Computed values

Mo4GeSn3 (space group P-6m2) by HISS+SOC → computed energy band gap 0.0 eV
YHTeSe (space group Pm, #6) by PET-OMAD-S+D3(BJ) (machine-learned potential) → E_form -0.9 eV/atom
NbTiCN (space group Pmm2, #25) by TM → mean atomic volume 11 A^3/atom
Ir4YCa (space group F-43m, #216), +3% (001) biaxial strain, out-of-plane dimension fixed by GGA-PBEsol → average DOS within approximately ±0.2 eV of the Fermi level 0.932 states/eV per atom, E_strained − E_unstrained 40.06 meV per atom, mean in-plane stress σ∥ (positive = tensile) 11.35 GPa